Computed values

crystal  symmetry  functional  remark  mixing enthalpy with respect to I4/mmm Rb2CdCl4 and I4/mmm Rb2CdI4 [meV atom⁻¹]
orthorhombic CdClI3Rb2  Immm  PET-MAD-S 1.6 (machine-learned potential)  doubtful: the cell and its end members may not have kept one structure  -7.912